Al(C2H5)Cl2* → Al(C2H5)Cl* + Cl* on Al/Cu-terminated η2-CuAl(001) (axes b < c < a)
functional: harmonic transition-state theory on r2SCAN+rVV10//rev-vdW-DF2
remark: the same calculation in rev-vdW-DF2 missed its lab check on barriers
log10 of the forward rate constant in s⁻¹ at 200 °C: 5.3
log10 of the forward rate constant in s⁻¹ at 300 °C: 6.7
log10 of the forward rate constant in s⁻¹ at 400 °C: 7.7
common logarithm of the rate constant of the back reaction in s⁻¹ per site, at 300 °C and unit coverages: 9.3
log10 of the probability of reaction per surface impingement from the gas at 300 °C: 0.0

reaction MoO2(acac)2* → MoO2(CH3C(O)CHC(CH2)O)(acac)* + H* on Mo(321) precovered with 5.4 CH3 per nm², 1.67 nm² cell, acac: acetylacetonate
functional: harmonic transition-state theory on rev-vdW-DF2
remark: this method missed its lab check on clean surfaces' barriers; the layer rearranges into a higher form than its reference, and a lower one may exist; a stray imaginary mode, so a lower structure may lie near; the search may have missed a lower arrangement of the layer; may be too fast, as any rise to the separated fragments isn't counted
log10 of the forward rate constant in s⁻¹ at 200 °C: 8.6
log10 of the forward rate constant in s⁻¹ at 300 °C: 9.5
log10 of the forward rate constant in s⁻¹ at 400 °C: 10.2

ligand dissociation step Al(CH3CH(CH2)CH3)F_ads → AlF_ads + CH3CH(CH2)CH3_ads on the Al-terminated NiAl(100) slab
functional: harmonic transition-state theory on optB88-vdW//rev-vdW-DF2
remark: the same calculation in rev-vdW-DF2 missed its lab check on barriers; the saddle has no imaginary mode on a rigid slab; the barrier may be too low, as DFT didn't follow the whole path
log10 of the forward rate constant in s⁻¹ at 200 °C: 8.3
log10 of the forward rate constant in s⁻¹ at 300 °C: 9.0
log10 of the forward rate constant in s⁻¹ at 400 °C: 9.5
common logarithm of the rate constant of the back reaction in s⁻¹ per site, at 300 °C and unit coverages: 5.2

the reaction CCCH2CH2C(O)O* + O* → CCCH2CHC(O)O* + OH* on Ir(100)
functional: harmonic transition-state theory on r2SCAN+rVV10//rev-vdW-DF2
remark: the same calculation in rev-vdW-DF2 missed its lab check on barriers; the barrier may be too low, as DFT didn't follow the whole path
log10 of the forward rate constant in s⁻¹ at 200 °C, per site at unit coverages: 0.4
log10 of the forward rate constant in s⁻¹ at 300 °C, per site at unit coverages: 2.5
log10 of the forward rate constant in s⁻¹ at 400 °C, per site at unit coverages: 3.9
common logarithm of the rate constant of the back reaction in s⁻¹ per site, at 300 °C and unit coverages: 1.6

reaction Ni(tmeda)Cl2* + SiCl3* → Ni(tmeda)Cl* + SiCl4* on Ni/Si-terminated NiSi(010) (axes b < a < c), tmeda: tetramethylethylenediamine
functional: harmonic transition-state theory on optB88-vdW//rev-vdW-DF2
remark: the same calculation in rev-vdW-DF2 missed its lab check on barriers
log10 of the forward rate constant in s⁻¹ at 200 °C, per site at unit coverages: -3.4
log10 of the forward rate constant in s⁻¹ at 300 °C, per site at unit coverages: -0.6
log10 of the forward rate constant in s⁻¹ at 400 °C, per site at unit coverages: 1.4
common logarithm of the rate constant of the back reaction in s⁻¹ per site, at 300 °C and unit coverages: 3.2

the reaction Rh(EtCp)(CO)2* → Rh(CO)2* + (EtCp)* on Rh(111) precovered with 10.2 H per nm², 1.57 nm² cell
functional: harmonic transition-state theory on r2SCAN+rVV10//rev-vdW-DF2
remark: the same calculation in rev-vdW-DF2 missed its lab check on clean surfaces' barriers; DFT didn't follow the whole path; the slab's lower magnetic state isn't used; may be too fast, as any rise to the separated fragments isn't counted
log10 of the forward rate constant in s⁻¹ at 200 °C: 5.5
log10 of the forward rate constant in s⁻¹ at 300 °C: 6.9
log10 of the forward rate constant in s⁻¹ at 400 °C: 7.9
log10 γ (reaction probability per gas-phase collision with the surface, no blocking by the layer, 300 °C): 0.0

reaction Ru(CH2CHCHCH2)(PhEt)* + O* → Ru(CH2CHCHCH)(PhEt)* + OH* on Ru(10-15) precovered with 5.9 O per nm², 1.69 nm² cell, PhEt: ethylbenzene
functional: harmonic transition-state theory on rev-vdW-DF2
remark: this method missed its lab check on clean surfaces' barriers; the layer rearranges into a higher form than its reference, and a lower one may exist; the search may have missed a lower arrangement of the layer; may be too fast, as any rise to the separated fragments isn't counted
log10 of the forward rate constant in s⁻¹ at 200 °C, per site at unit coverages: 1.2
log10 of the forward rate constant in s⁻¹ at 300 °C, per site at unit coverages: 3.2
log10 of the forward rate constant in s⁻¹ at 400 °C, per site at unit coverages: 4.6

the reaction AlH(CH3)F* → AlH(CH3)* + F* on Al/Ru-terminated RuAl(110)
functional: harmonic transition-state theory on RPBE//rev-vdW-DF2
log10 of the forward rate constant in s⁻¹ at 200 °C: 8.1
log10 of the forward rate constant in s⁻¹ at 300 °C: 9.2
log10 of the forward rate constant in s⁻¹ at 400 °C: 9.9
common logarithm of the rate constant of the back reaction in s⁻¹ per site, at 300 °C and unit coverages: 13.1
log10 of the probability of reaction per surface impingement from the gas at 300 °C: 0.0

reaction Ta(HN(CH3)2)(N(CH3)2)3N* → Ta(N(CH3)2)3N* + HN(CH3)2* on N-terminated ε-TaN(10-11)
functional: harmonic transition-state theory on optB88-vdW//rev-vdW-DF2
remark: the same calculation in rev-vdW-DF2 missed its lab check on barriers
log10 of the forward rate constant in s⁻¹ at 200 °C: 12.0
log10 of the forward rate constant in s⁻¹ at 300 °C: 12.3
log10 of the forward rate constant in s⁻¹ at 400 °C: 12.5
common logarithm of the rate constant of the back reaction in s⁻¹ per site, at 300 °C and unit coverages: -5.3

reaction HfCp2(NH)Cl* → HfCp2NCl* + H* on Hf/N-terminated HfN(100)
functional: harmonic transition-state theory on optB88-vdW//rev-vdW-DF2
remark: the same calculation in rev-vdW-DF2 missed its lab check on barriers; the barrier may be too low, as DFT didn't follow the whole path; the barrier may be far too high, as the path may not begin at the reactant's lowest pose
log10 of the forward rate constant in s⁻¹ at 200 °C: -3.9
log10 of the forward rate constant in s⁻¹ at 300 °C: -0.9
log10 of the forward rate constant in s⁻¹ at 400 °C: 1.1
common logarithm of the rate constant of the back reaction in s⁻¹ per site, at 300 °C and unit coverages: -1.6

reaction Al(hfac)I2* → Al(hfac)I* + I* on Al/Cu-terminated θ-CuAl2(101), hfac: hexafluoroacetylacetonate
functional: harmonic transition-state theory on r2SCAN+rVV10//rev-vdW-DF2
remark: the same calculation in rev-vdW-DF2 missed its lab check on barriers
log10 of the forward rate constant in s⁻¹ at 200 °C: 11.1
log10 of the forward rate constant in s⁻¹ at 300 °C: 11.3
log10 of the forward rate constant in s⁻¹ at 400 °C: 11.5
common logarithm of the rate constant of the back reaction in s⁻¹ per site, at 300 °C and unit coverages: 4.2
log10 of the probability of reaction per surface impingement from the gas at 300 °C: 0.0

dissociation of adsorbed SiIOCH(CH3)2 into adsorbed CH3CH(CH3)O and SiI on Si/Ti-terminated C54-TiSi2(131) (axis setting a < b < c)
functional: harmonic transition-state theory on RPBE//rev-vdW-DF2
log10 of the forward rate constant in s⁻¹ at 200 °C: 9.5
log10 of the forward rate constant in s⁻¹ at 300 °C: 10.1
log10 of the forward rate constant in s⁻¹ at 400 °C: 10.5
common logarithm of the rate constant of the back reaction in s⁻¹ per site, at 300 °C and unit coverages: 5.2

dissociation of adsorbed WOCl4 into adsorbed WCl4 and O on Cl-covered, Si-terminated tetragonal WSi2(112) (6.4 Cl nm⁻²), 1.24 nm² cell
functional: harmonic transition-state theory on optB88-vdW//rev-vdW-DF2
remark: the same calculation in rev-vdW-DF2 missed its lab check on clean surfaces' barriers; the surface itself rearranges; the layer has a lower arrangement that the search missed; the saddle has no imaginary mode on a rigid slab; the layer rearranges into a higher form than its reference, and a lower one may exist; may include a further rebuilding of the surface; DFT didn't follow the whole path; the saddle is mainly another motion than the bond's breaking; may be too fast, as any rise to the separated fragments isn't counted
log10 of the forward rate constant in s⁻¹ at 200 °C: -5.1
log10 of the forward rate constant in s⁻¹ at 300 °C: -2.2
log10 of the forward rate constant in s⁻¹ at 400 °C: -0.2

the reaction MoF5* → MoF4* + F* on Mo/Si-terminated tetragonal MoSi2(110)
functional: harmonic transition-state theory on optB88-vdW//rev-vdW-DF2
remark: the same calculation in rev-vdW-DF2 missed its lab check on barriers; it probably has a faster way to split
log10 of the forward rate constant in s⁻¹ at 200 °C: 9.0
log10 of the forward rate constant in s⁻¹ at 300 °C: 9.8
log10 of the forward rate constant in s⁻¹ at 400 °C: 10.3
common logarithm of the rate constant of the back reaction in s⁻¹ per site, at 300 °C and unit coverages: 3.5
log10 of the probability of reaction per surface impingement from the gas at 300 °C: 0.0